Calculations on a Ga atom (bonded to 5 O; to 4 O without the defect; 3.21 Å from the defect) at an O vacancy holding two H (charge +2; as one H on metal and a hydroxyl; the missing O was bonded to 1 In, 1 Ga and 1 Zn; nearest metals Zn at 1.9 Å, In at 2.1 Å, Ga at 2.7 Å, Zn at 3.4 Å and Zn at 3.4 Å) in amorphous InGaZnO4 of low density (5.53 g/cm³) with HSE06 on r²SCAN geometries (remark: such values missed their lab check; a learned potential made the glass) yield a ⁷¹Ga C_Q of 15.4 MHz.